| compound | symmetry | method | S 3p orbital occupancy per atom | occupied S 3p band center relative to the valence band maximum [eV] | O 2p orbital occupancy per atom | occupied O 2p band center relative to the valence band maximum [eV] |
|---|---|---|---|---|---|---|
| KTlSO4 | P21/m, monoclinic | r2SCAN | 1.2 | -5.64 | 4.9 | -2.40 |